DFT results

compound  symmetry  system  method  remark  result  lab value
Hf3Ta2NbC6  P-1  B substituting for C (next to 3 Hf, 2 Nb and 1 Ta), 1 in 12  OFR2  -  D(E) averaged from about 0.4 eV below to about 0.4 eV above EF 0.275 states/eV per atom  -
In8Al  I4/mmm  -  DFT-HSE06  doubtful  D(E) averaged from about 0.2 eV below to about 0.2 eV above EF 0.378 states/eV per atom  -
Al1 Fe6 Ga1 Si4  P6/mmm, No. 191  -  PET-OMat-S (machine-learned potential)  -  average volume per atom 13.5 Å³/atom  -
(001) Cl6 Pb2 Pd1 surface  P2_1/c, No. 14  8.1 Å thick film  DFT-r2SCAN  -  surface energy 0.17 J/m²  -
Ge4SSe3  Pc  Sb substituting for Se (site 2 of 3), 1 in 12  DFT-r2SCAN  doubtful: it includes the strain energy of another functional's geometry  substitution energy E_sub 1.65 eV  -
Al3 La2 Zn5  P-4m2, No. 115  v_La⁰, 40 atoms per supercell  DFT-r2SCAN  -  average nearest-neighbor outward relaxation at the defect site -0.021 Å; maximum atomic displacement in the host lattice 0.203 Å  -
(110) Ag1 Ba1 Bi1 Sr1 surface  F-43m, No. 216  8.6 Å thick film  DFT-r2SCAN  -  EA 2.71 eV  -
(010) ordered InAs0.25Sb0.75 surface  C2/m, No. 12  10.4 Å thick film  DFT-HSE06  doubtful: it includes the strain energy of another functional's geometry  surface energy 0.40 J/m²  -
β-TaNO  P21/c  Sb substituting for N, 1 in 16  CAM-B3LYP  doubtful: the cell isn't fully relaxed  calculated width of the largest electronic gap close to EF 4.388 eV; calculated occupied-unoccupied gap 4.388 eV  undoped TaNO (P21/c): band gap = 2.5 eV
YAgSSe  Cmm2  neutral S-on-Se antisite, 32-atom cell  DFT-HSE06  -  calculated width of the largest electronic gap close to EF 1.914 eV; calculated occupied-unoccupied gap 1.914 eV  -
O8 Ta2 Zn3  C2/c, No. 15  -  MACE-MPA-0 (machine-learned potential)  -  ΔEf -2.36 eV atom⁻¹  -
Cu4 Pt1  I4/m, No. 87  -  PET-OMAD-S (machine-learned potential)  -  B0 174 GPa  -